Calculated properties

r2SCAN predicts that the (10-10) surface of VAl5 in P6322 (4.2 Å film) has a magnetic moment of 0.45 Bohr magnetons per atom.

LDA predicts that the (100) surface of Hf2IrCo2 in P4/mbm (9.9 Å film) has a magnetic moment of 0.21 Bohr magnetons per atom.

BEEF-vdW predicts that the (001) facet of tetragonal WV2O6 in P42/mnm, no. 136 (film thickness 4.3 Å) has a magnetic moment of 0.44 Bohr magnetons per atom.

r2SCAN predicts that monoclinic Co2Pt2Ni3 in C2/m, no. 12 has a magnetic moment of 0.94 Bohr magnetons per atom.

HSE06 predicts that the (10-10) surface of FeB4 in P63/mmc (7.4 Å film) has a magnetic moment of 0.25 Bohr magnetons per atom.

r2SCAN gives the (100) facet of tetragonal NpPd2Si2 in I4/mmm, no. 139 (film thickness 6.0 Å) (remark: not the ground state) a magnetic moment of 0.84 Bohr magnetons per atom.

r2SCAN gives the (110) facet of tetragonal HfTaMn2 in P4/mmm, no. 123 (film thickness 6.5 Å) a magnetic moment of 0.77 Bohr magnetons per atom.

r2SCAN predicts that rhombohedral BaNi2P2O8 in R-3, no. 148 has a magnetic moment of 0.31 Bohr magnetons per atom.

r2SCAN predicts that monoclinic MnCo2Ni2Pt3 in Cm, no. 8 has a magnetic moment of 1.32 Bohr magnetons per atom.

optPBE-vdW predicts that orthorhombic BaSr2RhO5 in Immm, no. 71 has a magnetic moment of 0.00 Bohr magnetons per atom.

PBEsol predicts that monoclinic InMnF3 in C2/m, no. 12 (remark: not the ground state; doubtful: it relaxed to a cell whose proportions differ from the given one's by over 8%) has a magnetic moment of 1.00 Bohr magnetons per atom.

PBEsol predicts that the (11-20) facet of rhombohedral Fe2CoNi4 in R3m, no. 160 (film thickness 3.7 Å) has a magnetic moment of 1.47 Bohr magnetons per atom.

PBEsol gives the (001) facet of tetragonal HfFeGe in I4/mmm, no. 139 (film thickness 13.1 Å) a magnetic moment of 0.21 Bohr magnetons per atom.

HISS gives a sheet of PtV2Te6 in C2/m (1 layer) a magnetic moment of 0.36 Bohr magnetons per atom.

r2SCAN gives a (010) film of Cu3GeO4 (about 11 Å thick (on the ordered crystal's own axes), with Se for the outermost O) a magnetic moment of 0.05 Bohr magnetons per atom.

r2SCAN gives monoclinic Fe2Co8Ni5Pd in Cm, no. 8 a magnetic moment of 1.51 Bohr magnetons per atom.

HSE06 gives Tm2Si2O7 in C2/m (remark: not the ground state) a magnetic moment of 0.36 Bohr magnetons per atom.

PBEsol predicts that monoclinic FeCo6NiPd in Cm, no. 8 has a magnetic moment of 1.49 Bohr magnetons per atom.

r2SCAN gives the (110) surface of Ta2WMn in P4/mmm (6.6 Å film) a magnetic moment of 0.56 Bohr magnetons per atom.

HSEsol predicts that the (11-20) surface of NiAg2Cu4 in R3m (4.0 Å film) has a magnetic moment of 0.12 Bohr magnetons per atom.

HISS predicts that a (11-20) film of TaWC2 (about 7 Å thick, with Ti for the outermost Ta) has a magnetic moment of 0.09 Bohr magnetons per atom.

r2SCAN predicts that Ba3HfTiMnO9 in P3m1 has a magnetic moment of 0.20 Bohr magnetons per atom.

PBEsol predicts that the (10-10) facet of hexagonal FeCo5 in P-62m, no. 189 (film thickness 7.4 Å) has a magnetic moment of 1.86 Bohr magnetons per atom.

r2SCAN gives the (10-10) facet of hexagonal FeGa2Al6 in P-62m, no. 189 (film thickness 18.2 Å) a magnetic moment of 0.09 Bohr magnetons per atom.

PBEsol predicts that orthorhombic Zr8CrFe2Pt in C222, no. 21 has a magnetic moment of 0.04 Bohr magnetons per atom.

HISS predicts that MnFe2Ni3 in P4/nmm has a magnetic moment of 1.93 Bohr magnetons per atom.

PBEsol gives hexagonal Co2Pd in P-62m, no. 189 a magnetic moment of 1.28 Bohr magnetons per atom.

vdW-DF-C09 gives monoclinic Co2Ni3Cu2 in Cm, no. 8 a magnetic moment of 0.69 Bohr magnetons per atom.

PBEsol predicts that the (101) facet of tetragonal SrMnSb2 in P4/nmm, no. 129 (film thickness 8.1 Å) (remark: not the ground state) has a magnetic moment of 0.60 Bohr magnetons per atom.

LDA predicts that a sheet of FePbO3 in R-3 (2 layers) has a magnetic moment of 0.40 Bohr magnetons per atom.

r2SCAN+rVV10 gives the (110) facet of tetragonal FeNi2 in I4/mmm, no. 139 (film thickness 5.2 Å) a magnetic moment of 1.50 Bohr magnetons per atom.

HISS gives the (11-20) facet of trigonal CsInVCl6 in P312, no. 149 (film thickness 13.0 Å) (remark: not the ground state) a magnetic moment of 0.33 Bohr magnetons per atom.